Calculated properties

compound; symmetry; theory; remark; ΔE_mix vs. Amm2 Co2Zn2SnSi and Amm2 Co2Zn2SnGe [meV per atom]
Co4Zn4Sn2SiGe; Imm2; MS-B86bl; doubtful: it includes the strain energy of another functional's geometry; 0.832